First-principles data

Compound; Symmetry; Case; Functional; Remark; E_vac − EF [eV]
Pd3AgCu2; P-3m1; (10-10) surface, 9.4 Å film; HSE06; doubtful; 4.74
Sc2RuIr; Fm-3m; (110) surface, 9.0 Å film; r2SCAN+SOC; -; 4.14